DFT results

CuScP2Se6 (space group R3) by rVV10 → net moment 0.00 μB per atom
lithium protactinium selenide Li3PaSe4 (space group I-43m) by r2SCAN+rVV10 → volume 21.8 Å³ per atom
gamma′-U2Mo by PBE → net moment 0.00 μB per atom
potassium zirconium selenide K2ZrSe3 (space group C2/m) by PBE → density 3.83 g/cm³, energy above competing phases 13 meV/atom, cohesive energy 3.99 eV/atom
Fe2NBr2 (space group I4/mmm) by r2SCAN+rVV10 → density 4.94 g/cm³, energy above competing phases 193 meV/atom, cohesive energy 3.82 eV/atom, states at Fermi level 0.62 per eV per atom
intermetallic Zr3Co4Sn (space group Im-3m) by r²SCAN → volume 16.1 Å³ per atom
cesium neodymium ruthenium arsenide CsNdRu4As4 (space group P4/mmm) by r²SCAN → volume 21.6 Å³ per atom
Na2ZnO2 (space group Ibam), compare: structure by PBEsol → volume in PBEsol 13.18 Å³ per atom, formation energy in PBEsol -1.371 eV per atom [experimental value: Na2ZnO2 (phase not stated): formation enthalpy = -188 kcal/mol (298 K)]
thallium nickel selenide TlNi2Se2 (space group I4/mmm) by PBE → density 7.73 g/cm³, energy above competing phases 42 meV/atom, cohesive energy 3.62 eV/atom, states at Fermi level 0.97 per eV per atom
strontium cobalt silicide SrCo5Si3 (space group Cmcm), nonmagnetic calculation by r²SCAN → density 6.27 g/cm³, cohesive energy 4.59 eV/atom, states at Fermi level 0.93 per eV per atom
antiperovskite Mg3AsN by r2SCAN+rVV10 → volume 14.8 Å³ per atom
lutetium cobalt silicide LuCo2Si2 (space group I4/mmm) by PBE → shear modulus 95.1 GPa, Young's modulus 237 GPa
sodium mercury arsenide Na4HgAs2 (space group R-3m) by r²SCAN → net moment 0.00 μB per atom
potassium cadmium antimonide KCdSb (space group P4/nmm) by HSEsol → calculated band gap 0.32 eV
nickel beryllium boride NiBe7B2 (space group I4/mmm), nonmagnetic calculation by r²SCAN → shear modulus 129 GPa, Young's modulus 303 GPa
intermetallic VRhSn (space group F-43m) by HSE06 → calculated least direct gap 1.68 eV
AgScS2 (space group R-3m) by r2SCANh → energy of formation -1.45 eV per atom
Zr2TiI6 (space group R-3m) by r2SCAN+rVV10 → density 5.85 g/cm³, energy above competing phases 31 meV/atom, cohesive energy 3.82 eV/atom
strontium ruthenium phosphide SrRu2P2 (space group I4/mmm) by r2SCAN+rVV10 → density 6.45 g/cm³, energy above competing phases -203 meV/atom, cohesive energy 5.51 eV/atom, states at Fermi level 0.30 per eV per atom
europium vanadium oxide EuVO3 (space group Pnma) by r²SCAN → bulk modulus 192 GPa
sodium lithium arsenide NaLi2As (space group P-3m1) by the RPA on formation and cohesion (on PBEsol's orbitals) → formation energy by the RPA -0.70 eV per atom, cohesive energy by the RPA 2.39 eV per atom
Sr2NiIrO6 (space group Fm-3m) by PBE → net moment 0.50 μB per atom
KP3O8 (space group P-3) by r²SCAN → net moment 0.00 μB per atom
K3Mo2Cl9 (potassium nonachlorodimolybdate(III)) (space group P63/m) by r2SCAN+U+rVV10 → net moment 0.00 μB per atom
lanthanum nickel silicide LaNi4Si (space group Cmmm) by r²SCAN → volume 14.1 Å³ per atom
lutetium scandium sulfide LuScS3 (space group Pnma) by r²SCAN → density 5.06 g/cm³, energy above competing phases 38 meV/atom, cohesive energy 5.67 eV/atom
zircon-type ZrSiO4 by r²SCAN → shear modulus 106.4 GPa, Young's modulus 276 GPa [experimental value: shear modulus = 109 GPa (zircon, single crystal, 298 K, isotropic average, nonmetamict), Young's modulus = 206 GPa (zircon)]
Cu2MnSiS4 (space group Pmn21) by PBE → density 3.76 g/cm³, energy above competing phases -2 meV/atom, cohesive energy 3.98 eV/atom [experimental value: density = 3.8 g/cm³ (orthorhombic)]
rubidium niobium fluoride Rb2NbF6 (space group P-3m1) by PBE → largest atomic moment 0.48 μB, magnetisation 0.00 T, lead of parallel spins over the best other order -1 meV per magnetic atom
strontium copper sulfide Sr4Cu2S3 (space group P-3m1) by r²SCAN → volume 25.9 Å³ per atom
cesium iron fluoride CsFeF3 (space group Cmmm) by r2SCAN+U → net moment 0.00 μB per atom [experimental value: CsFeF3 (6H, P63/mmc): saturation moment per atom = 0.262 μB]
RbSiBO4 (space group P63) by PBE → energy of formation -2.45 eV per atom